## α-Al2O3 (R-3c), O vacancy, neutral charge state, isotropic average
r2SCAN + T-matrix and Boltzmann transport results
remark: this method missed its lab check; a lower structure may have been missed; this charge state may not be the stable one
defect concentration at which κ_latt(300 K) is 10% below its defect-free value: 9.5e+19 cm⁻³